Within r²SCAN, Na4HgPu3S8 [R-3m] is found to have a site-resolved magnetic moment (Pu) of 4.51 Bohr magnetons. BaPd₂Sb [Pmmn, orthorhombic] was studied in r2SCAN+rVV10, where its imaginary part of the interband dielectric function at 3 eV equals 6.2 and its imaginary part of the interband dielectric function at 5 eV equals 7.2. Cs₃PaPb₂S₆ [C2/m, monoclinic] was studied in r2SCAN+rVV10, where its avg. Bader vol. (Cs) equals 36.8 Å3, its avg. Bader vol. (Pb) equals 25.6 Å3, its avg. Bader vol. (Pa) equals 19.0 Å3 and its avg. Bader vol. (S) equals 31.8 Å3. BBiO₃ [P2/c, monoclinic] was studied in r2SCAN shifted to the HSE06 gap, where its direct absorption onset at α = 1 μm⁻¹ equals 4.10 eV, its calculated energy difference ΔE (absorption onset minus band gap) equals 0.32 eV, its direct absorption onset at α = 10 μm⁻¹ equals 4.72 eV, its direct absorption coefficient at 589 nm equals 0.00 per μm and its limiting efficiency of a 0.5-micrometre-thick solar cell based on the direct absorption spectrum equals 0.0 %. Within HSE, MnO₁₄P₄V [P1, triclinic] is found to have a size of the largest magnetic moment inside any manganese atomic sphere of 3.35 Bohr magnetons. AlIrSc₄ [F-43m, cubic] was studied in r²SCAN, where its net spin moment with SOC equals 0.00 μB per formula unit. Cr2FePt9 [P4/mmm] was studied in r²SCAN, where its volume equals 14.8 Å³ per atom. Within r²SCAN, Co₂MgNb [P4/mmm, tetragonal] is found to have a Nb NQCC (absolute value) of 29.8 MHz, a highest Nb NQR frequency of 4.97 MHz, a V_zz(Co) of -3.60 ×10²¹ V/m², an EFG asymmetry parameter η at the Co site of 0.00, a Co NQCC (absolute value) of 36.6 MHz and a highest Co NQR frequency of 7.84 MHz.